First-principles data

crystal; space group; theory; result
TcRh5; No. 123; DFT-r2SCAN; magnetic moment 0.00 μB per atom
Au2Ga2Sb; No. 139; DFT-r2SCAN; "hyperbolic bandwidth 0.00 eV; chroma 1; lightness L* 87; a* value 1; CIE b* 0.00; minimum plasma energy over polarizations 6.18 eV"